Computed values

1. NaPd3H6 [Cmmm]: r2SCAN meta-GGA Bader charge of H -0.22 e
2. TiAuSn [F-43m]: DFT (PBE) formation energy -0.2 eV/atom
3. YCuS2 [P212121]: r2SCAN meta-GGA density 4.49 g/cm³, energy above competing phases 52 meV/atom, cohesive energy 5.03 eV/atom
4. KAuS [Cmcm]: HSE06+D3 formation energy -0.8 eV/atom
5. NaFe(TeO3)(OH)2 [Ima2]: r²SCAN+U largest atomic moment 4.06 μB, magnetisation 0.00 T, lead of parallel spins over the best other order -16 meV per magnetic atom
6. CsZn2PS [I4mm]: r²SCAN+rVV10 magnetic moment 0.0 μB/atom
7. Ta5Zn18 [P4/mmm], no spin: r2SCAN meta-GGA density 10.19 g/cm³, cohesive energy 2.86 eV/atom, states at Fermi level 0.289 per eV per atom
8. Cs3Sn2I9 [P3m1]: r²SCAN+rVV10 calculated band gap 0.1 eV
9. Sr2OsO5 [C2/c]: r2SCAN meta-GGA formation energy -2.1 eV/atom
10. CrO(AsO4) [Cc]: r²SCAN+U magnetic moment 0.0 μB/atom
11. Lu3Pt5Al6 [Immm], compare: mixture: PBEsol against the same mixture energy in PBEsol above the mixture of its competing phases -9 meV per atom
12. Mn4O3S [I222]: DFT (PBE) largest atomic moment 3.56 μB, magnetisation 0.00 T, lead of parallel spins over the best other order -426 meV per magnetic atom
13. Tl2Cd3Te4 [P-4m2]: HSE06 hybrid DFT calculated least direct gap 1.50 eV
14. ZrHgSnTe [P4/nmm]: r2SCAN meta-GGA formation energy -0.5 eV/atom
15. GdCrTeO6 [P-31c]: a test of r²SCAN+U's magnetic order (no splitting calculated) mean altermagnetic splitting in HSE06 0.000 eV
16. CaMgH4 [Cmc21]: r2SCAN meta-GGA formation energy -0.5 eV/atom